* KTlS3 (Cmc21): r2SCAN d_max from K to its first coordination shell 3.623 Å
* HfK2F4BrCl (Cm, monoclinic), at 3 GPa: r2SCAN d_max from K to its first coordination shell 2.741 Å, relative change in volume ΔV/V_0 -11.94 %
* BiLi4K2Sb (Pmm2, orthorhombic), uniaxial [001] strain of -0.75%: HSE06 d_max from K to its first coordination shell 3.857 Å, average Poisson strain 0.211 %
* orthorhombic perovskite potassium niobium oxide, ε_biax = -1.2% in the (001) plane: r2SCAN d_max from K to its first coordination shell 3.044 Å, out-of-plane strain normal to (001) 0.843 %